Within r2SCAN, the (10-10) surface plane of ScRh6Ge4 (space group P-6m2) is found to have a surface energy of 1.85 J m⁻².
Within r2SCAN, the (10-10) surface of LaNi5In (space group P63/mmc) is found to have a surface energy of 1.53 J m⁻².
Within r2SCAN, the (112) surface plane of iron(II) thiocyanate (Fe(SCN)2) (space group C2/m) is found to have a surface energy of 0.09 J m⁻².
The (101) surface plane of Ba6PtAg (space group C2) was studied in r2SCAN, where its surface energy equals 0.38 J m⁻².
Within r2SCAN, the (001) surface plane of Mn6RhPt (space group P4/mmm) is found to have a surface energy of 1.82 J m⁻².
Within r2SCAN, the (111) surface plane of Hf3ZrO8 (space group P2) is found to have a surface energy of 1.46 J m⁻².
The (110) surface plane of Ti2Cu (space group I4/mmm) was studied in r2SCAN, where its surface energy equals 2.20 J m⁻².
The (011) surface plane of YOsB2 (space group Pnma) was studied in r2SCAN, where its surface energy equals 2.11 J m⁻².
Within r2SCAN, the (111) surface plane of Ag2CuSbTe4 (space group I-42m) is found to have a surface energy of 0.27 J m⁻².
Within r2SCAN, the (111) surface plane of matsubaraite (Sr4Ti5Si4O22) (space group C2/m) is found to have a surface energy of 1.18 J m⁻².
The (111) surface plane of La2ZnO4 (space group Cmce) was studied in r2SCAN, where its surface energy equals 0.92 J m⁻².
The (10-10) surface plane of thallium hexafluoroarsenate (TlAsF6) (space group R-3) was studied in r2SCAN+rVV10, where its surface energy equals 0.23 J m⁻².
The (10-11) surface plane of Sr3Sc(BO3)3 (space group R-3) was studied in r2SCAN, where its surface energy equals 1.24 J m⁻².
The (130) surface plane of Hf2ZrO (space group Cmmm) was studied in r2SCAN, where its surface energy equals 1.97 J m⁻².
Within r2SCAN, the (10-1) surface plane of CsKTiO3 (space group C2/c) is found to have a surface energy of 0.37 J m⁻².
The (013) surface plane of LiCaP (space group Pnma) was studied in r2SCAN+U, where its surface energy equals 0.94 J m⁻².
The (110) surface plane of filled skutterudite LaFe4Sb12 was studied in r2SCAN, where its surface energy equals 0.81 J m⁻².
Within r2SCAN, the (100) surface of MgZn3Se4 (space group P-43m) is found to have a surface energy of 0.56 J m⁻².
The (021) surface plane of Y3AlS6 (space group Cmc2_1) was studied in r2SCAN+rVV10, where its surface energy equals 0.80 J m⁻².
The (02-21) surface plane of NiTiF6 (space group R-3) was studied in r2SCAN+U, where its surface energy equals 0.60 J m⁻².
The (211) surface plane of V3BO6 (space group Pnma) was studied in r2SCAN, where its surface energy equals 1.55 J m⁻².
The (011) surface plane of Er6Ni2Sn (space group Immm) (without spin polarization) was studied in r2SCAN, where its surface energy equals 1.21 J m⁻².
The (001) surface plane of YAgF4 (space group P4/mmm) was studied in r2SCAN, where its surface energy equals 0.60 J m⁻².
The (100) surface of RbIr4Sb12 (space group Im-3) was studied in r2SCAN, where its surface energy equals 0.75 J m⁻².
Within r2SCAN, the (311) surface plane of beta-silver molybdate is found to have a surface energy of 0.50 J m⁻².
Within r2SCAN+rVV10, the (112) surface plane of Ta5W3 (space group P4/mmm) is found to have a surface energy of 3.49 J m⁻².
Within r2SCAN, the (011) surface plane of Cu2SiS3 (space group P2_1/c) is found to have a surface energy of 0.37 J m⁻².
Within r2SCAN+rVV10, the (101) surface plane of As2OS2 (space group P4/nmm) (remark: perhaps lowered by a distortion) is found to have a surface energy of 0.19 J m⁻².
Within r2SCAN+rVV10, the (001) surface of AgMn3Cl8 (space group C2/m) is found to have a surface energy of 0.11 J m⁻².
Within r2SCAN, the (010) surface of NbSi (space group Cmcm) is found to have a surface energy of 1.74 J m⁻².
Within r2SCAN, the (11-21) surface of CaCdPb (space group P-62m) is found to have a surface energy of 0.65 J m⁻².
Within r2SCAN, the (11-20) surface plane of GaAl2P3 (space group P3m1) is found to have a surface energy of 1.00 J m⁻².